Computed values

Crystal; Space group; System; Functional; Result
Sc4BiSe3; Pmmm, #47; +1.2% [010] uniaxial strain; r²SCAN; "density of states within about 0.2 eV of the Fermi level 0.566 states/eV per atom; energy relative to the unstrained cell 1.581 meV/atom; uniaxial stress, positive in tension 1.905 GPa"
Hf2Ir3Ni3; Pmmm; -0.75% biaxial strain in the (010) plane; r²SCAN; "density of states within about 0.2 eV of the Fermi level 0.780 states/eV per atom; energy relative to the unstrained cell 1.948 meV/atom; mean in-plane stress, positive in tension -2.903 GPa"
V7Ge; I4/mmm; -; WC; density of states within about 0.2 eV of the Fermi level 1.375 states/eV per atom
Y6Ga2CN; P4/mmm, #123; -; LAK; density of states within about 0.2 eV of the Fermi level 0.302 states/eV per atom
TiFe3Al2; P4/mmm, #123; (001)-plane biaxial strain: -1.2%; AM05; "density of states within about 0.2 eV of the Fermi level 0.983 states/eV per atom; spin polarisation near the Fermi level -51.68 %; largest spin moment on one atom 0.925 μB"
W2Co3Ag3; Amm2, #38; sheared by +2.25% between the [100] and [001] axes; GGA-PBEsol; "density of states within about 0.2 eV of the Fermi level 1.024 states/eV per atom; energy relative to the unstrained cell 1.209 meV/atom; shear stress 1.194 GPa"
Re2GaC; C2/m, #12; -; GGA-PBEsol; "density of states within about 0.2 eV of the Fermi level 0.537 states/eV per atom; energy relative to the P63/mmc structure -14.72 meV/atom"
platinum dialuminide; I4/mmm, #139; -; r²SCAN; "density of states within about 0.2 eV of the Fermi level 0.223 states/eV per atom; mean Fermi velocity 9.888 10⁵ m/s"